* AgCu9 (C2/m): optPBE-vdW mean density of states in a window of roughly ±0.2 eV centred on E$_F$ 0.290 states/eV per atom
* SbTeBr (No. 156): MACE-MPA-0+D3(BJ) (machine-learned potential) Hill shear modulus 10.70 GPa, polycrystalline Young's modulus (Hill) 27.54 GPa, elastic tensor component C$_{11}$ 45.65 GPa, elastic tensor component C$_{12}$ 17.95 GPa, elastic tensor component C$_{13}$ 12.66 GPa, elastic tensor component C$_{33}$ 25.84 GPa
* Ir$_2$NiGe$_4$ (No. 12): HSE06 mean density of states in a window of roughly ±0.2 eV centred on E$_F$ 0.242 states/eV per atom
* Y5Te (P4/mmm), (110) surface, 10.7 Å film: PBEsol mean density of states in a window of roughly ±0.2 eV centred on E$_F$ 1.395 states/eV per atom